Calculated properties

Ti3Nb3GeSi2 [P-62m] was studied in HSE, where its calculated VBM–CBM gap equals 0.00 eV. Within MACE-MPA-0 (machine-learned potential), InBaTeO$_6$(11$\bar{2}$0) surface [P312, No. 149] (film 5.5 angstroms in thickness) is found to have a specific surface energy of 0.59 J/m².